First-principles data

## V4CrCo3 in P4/mmm, +2% biaxial strain in the (001) plane, other dimensions held
PBEsol results
average distance from each atom to its closest neighbor: 2.501 angstrom
shortest center-to-vertex distance in the V coordination polyhedron: 2.492 angstrom
distance from V to its farthest first-shell neighbor: 2.924 angstrom

## TmAl2 in Fd-3m
PBEsol results
largest local spin magnetic moment μ_spin: 1.290 μ_B

## TiNi4Zn2Ge in P4/mmm, ordered, space group P4/mmm, 67% unlike pairs
r²SCAN+rVV10 results
average DOS within approximately ±0.4 eV of the Fermi level: 0.575 states/eV per atom
configurational energy relative to the ordered P4/mmm structure containing 100% unlike pairs: -42.81 meV atom⁻¹

## Co2NiIrAl4 in Pmm2
MACE-MPA-0 (machine-learned potential) results
remark: without LO-TO splitting
highest Γ-point phonon frequency: 372 cm^-1

## Pt2TiTeSe5 in Cm
PBEsol results
softest optical mode frequency at q = 0 (negative if unstable): 70.13 cm^-1

## Ca2Ni3Ga in R-3m
HSE06 results
E_f: -0.26 eV per atom

## In7Te10 in R32, under an applied pressure of 4.5 GPa
PBEsol results
theoretical minimum direct band gap: 0.830 eV

## La2MnCuSi4 in Amm2
MACE-MPA-0 (machine-learned potential) results
volume: 19.1 Å³/atom

## HfSnSSe3 in Cm
r²SCAN+rVV10 results
volume: 25.3 Å³/atom

## ordered CsPbI0.75Cl2.25 in Pm, +2% isotropic strain within the (100) plane
r2SCAN results
electron effective mass: 0.88 m_0

## CaCu3O4 in Pm-3n
LDA results
E_f: -1.51 eV per atom

## C11H17NO3 in P1, -0.75% strain applied along the [001] axis
r²SCAN+D3(BJ) results
theoretical minimum direct band gap: 4.640 eV